Experimentally, Co0.5Ni0.5 (alloy, Fm-3m) has a saturation moment per atom of 1.14 μB.
Q: What does r²SCAN give for CoNi (R-3m)?
A: The total magnetic moment per atom is 1.28 μ_B/atom.

Q: What does r²SCAN give for a (5 2 0)-oriented surface of calcium platinum silicide CaPtSi (#198)?
A: The surface formation energy is 1.30 J m-2.

Q: What does r²SCAN give for L12 LuAl₃ (#221)?
A: The theoretical density is 5.91 g/cm³, the energy relative to competing phases is -42 meV atom⁻¹, the cohesion energy is 4.23 eV atom⁻¹ and the density of states at the Fermi level is 0.28 per eV per atom.

Task: estimate the DD-RSH-CAM with spin-orbit coupling result for K₂PbO₃ (potassium metaplumbate) (#36).
Answer: calculated DD-RSH-CAM minimum direct gap minus fundamental gap 0.00 eV

Q: What does HSE give for the cesium lithium thallium fluoride Cs₂LiTlF₆ (#225)?
A: The calculated lowest direct bandgap is 5.45 eV.

Task: estimate the r²SCAN result for ordered In₀.₂₅Al₀.₇₅ (#221).
Answer: volume 18.4 A^3/atom

Q: What does HSE give for Li₂GeO₃ (lithium metagermanate) (#36)?
A: The formation enthalpy is -2.04 eV atom⁻¹.

Q: What does r²SCAN+rVV10 give for the potassium zinc antimonide KZnSb (#194)?
A: The bulk modulus B0 is 30 GPa.

Q: What does r²SCAN give for the yttrium silver sulfide YAgS₂ (#156)?
A: The volume is 23.4 A^3/atom.

Task: estimate the r²SCAN result for the scandium platinum silicide ScPt₂Si (#63).
Answer: formation enthalpy -1.21 eV atom⁻¹

Task: estimate the GGA-PBEsol result for antiperovskite Sc₃InN (#221).
Answer: electron-phonon resistivity at 300 K 19.5 uOhm cm

In experiments on LiZnSb (GaGeLi type, P63mc), the density is 5.222 g/cm³.
Q: What does r²SCAN give for LiZnSb (lithium zinc antimonide) (#129)?
A: The theoretical density is 5.13 g/cm³, the energy relative to competing phases is 62 meV atom⁻¹ and the cohesion energy is 2.26 eV atom⁻¹.